Task: estimate the HSE06 on r2SCAN geometries (VASP) result for the N_C substitutional defect at a (0001) double Shockley SF (DSSF) with (6,2) stacking in carborundum (space group P6₃mc) (4H polytype, Zhdanov notation read toward the Si face, charge state +1, relative to its bulk h site on the lower-energy side of the polar fault) (remark: not checked against measurements; uncertain by about 0.01 eV from the potential step across the fault).
Answer: E_seg (cubic stacking, 0.9 Å from the fault midplane toward the cation face) 0.157 eV, site energy E_site in cubic (ABC) stacking at a distance of 1.6 Å from the central plane of the fault in the anion-face direction 0.092 eV and site energy E_site in cubic (ABC) stacking at a distance of 4.1 Å from the central plane of the fault in the anion-face direction 0.034 eV